Calculated properties

| compound | symmetry | system | functional | surface energy per unit area [J m⁻²] |
|---|---|---|---|---|
| (001)-oriented BaAg₂Al₂ surface | I4/mmm, no. 139 | - | DFT (PBE) | 0.71 |
| (101̄0)-oriented ThRu₃B₂ surface | P6/mmm, no. 191 | - | DFT (PBE) | 2.15 |
| (101̄3)-oriented LaAuSb surface | P6₃/mmc, no. 194 | - | r2SCAN+rVV10 | 1.00 |
| (211)-oriented Sr₂PdAs₂ surface | Immm, no. 71 | - | r2SCAN meta-GGA | 0.68 |
| (010)-oriented SrLaGa surface | Cmcm, no. 63 | - | r2SCAN+rVV10 | 0.39 |
| Ac3In | Pm-3m | (111) surface | r2SCAN+rVV10 | 0.80 |
| (100)-oriented CuRhSnS₄ surface | Imma, no. 74 | - | r2SCAN meta-GGA | 0.77 |
| (101)-oriented NaAuSn surface | Pnma, no. 62 | - | r2SCAN meta-GGA | 0.48 |
| WBe12 | I4/mmm | (100) surface | r2SCAN meta-GGA | 2.47 |
| (101̄2)-oriented La₃Mg₃Ni₂Al surface | P6̄2m, no. 189 | no spin | r2SCAN meta-GGA | 0.88 |
| (001)-oriented LiAlGeSe₄ surface | I222, no. 23 | - | r2SCAN+rVV10 | 0.16 |
| Ba4Pd11Cd2 | R-3m | (0001) surface | r2SCAN meta-GGA | 0.33 |